Simulation summary

optPBE-vdW gives W2P3 (space group P-6m2) a heat of formation of -0.34 eV per atom.